DFT results

1. Cd4ZnS5 in R3m, (11-20)-oriented surface, 4.0 Å film: HSE06 electron affinity (EA) 3.5 eV
2. PbSnSSe in Cm, point defect P_S (site 1 of 2), 1 in 9: MACE-MPA-0 (machine-learned potential) substitution energy 1.2 eV
3. La2Mn4RhB4 in Fmmm: MACE-MPA-0 (machine-learned potential) GH 48.59 GPa, polycrystalline Young's modulus (Hill) 129.0 GPa, maximum zone-centre phonon frequency ω_max of the modelled cell 586.5 cm^-1, energy of mixing ΔE_mix (reference states: La2Mn5B4 and La2Rh5B4, both in space group Fmmm) 18.1 meV atom⁻¹, Voigt-Reuss-Hill Poisson ratio ν_VRH 0.327, longitudinal sound speed in the polycrystalline material 5.100 km/s
4. PtV2Te6 in C2/m, 2D sheet, 1 layer: PBEsol E_vac − EF 4.8 eV